At the HSE level, Ni on Si's site in 4H-SiC (space group P63mc) (4H polytype, charge -1, spin 3/2, on the hexagonal site of Si, about C3v symmetry, nucleus: C with 4 Si at 1.87 to 1.90 Å, 4.76 Å from the atom with the most spin, mean of 6 alike) shows a principal ¹³C hyperfine value (smallest in size) of 2.09 MHz, a principal ¹³C hyperfine value (middle in size) of 2.14 MHz, a principal ¹³C hyperfine value (largest in size) of 4.64 MHz and a core-polarization part of the isotropic ¹³C hyperfine coupling of -0.73 MHz.